Computed values

[revTPSS] Hf2ZrC3 (No. 10) (remark: doubtful: it includes the strain energy of another functional's geometry): enthalpy of formation = -1.1 eV atom⁻¹
[GGA-PBEsol] Nb2Mo3Co3 (No. 38) (remark: doubtful: it includes the strain energy of another functional's geometry): enthalpy of formation = 0.2 eV atom⁻¹
[PW91] MgCdZn2O4 (No. 6) (remark: doubtful: it includes the strain energy of another functional's geometry): enthalpy of formation = -1.6 eV atom⁻¹
[LDA] Ge4SSe2Te (No. 6) (remark: doubtful: it includes the strain energy of another functional's geometry): enthalpy of formation = -0.2 eV atom⁻¹
[GGA-PBEsol] Ba3Sr3Pb2S2 (No. 115): enthalpy of formation = -1.0 eV atom⁻¹
[PET-OMat-S (machine-learned potential)] K2PbSnBr6 (No. 123): enthalpy of formation = -1.3 eV atom⁻¹
[LDA] In2Ga2As3Sb (P3m1) (remark: doubtful: it includes the strain energy of another functional's geometry): enthalpy of formation = -0.1 eV atom⁻¹
[SevenNet-0 (machine-learned potential)] ordered Ta1.6Nb0.4C (No. 12): enthalpy of formation = -0.6 eV atom⁻¹
[PW91] Al8C3Ge3 (No. 12) (remark: doubtful: it includes the strain energy of another functional's geometry): enthalpy of formation = 0.1 eV atom⁻¹
[GGA-PBEsol] CuCoS2 (R-3m): enthalpy of formation = -0.3 eV atom⁻¹
[MACE-MPA-0 (machine-learned potential)] GeTi3O8 (No. 160): enthalpy of formation = -2.8 eV atom⁻¹
[GGA-PBEsol] AlBN2 (No. 31): enthalpy of formation = -1.2 eV atom⁻¹